DFT results

1. Nb7Ge in I4/mmm, #139: LDA (VWN) density of states within about 0.2 eV of the Fermi energy 1.146 states/eV per atom
2. Ca3Au2AgIn3 in P-62m, #189: r2SCAN (remark: doubtful) density of states within about 0.2 eV of the Fermi energy 0.493 states/eV per atom
3. GdSc2ZnN in P4/mmm: PBEsol+SOC density of states within about 0.2 eV of the Fermi energy 0.797 states/eV per atom, largest on-site spin moment 6.825 μ_B, largest absolute orbital contribution to an atom's magnetic moment 0.019 μ_B
4. K2TaBr6 in Fm-3m, #225: SCAN density of states within about 0.2 eV of the Fermi energy 0.966 states/eV per atom